DFT results

added boron atom in amorphous Ti60Ni40, in one cell, at the highest saddle of the easiest endless path, with nearby atoms Ni 1.90, Ni 1.92, Ti 2.19, Ti 2.31, Ti 2.40, Ti 2.41 Å away
functional: DFT-r2SCAN
remark: a learned potential made the glass; no mode is imaginary here, as the unstable one also moves the host
B vib. freq. (lowest of 3, fixed host): 255 cm-1
frozen-host B vibrational frequency ν_2 (second of three in ascending order): 490 cm-1
ν_max of the three B modes (host fixed): 681 cm-1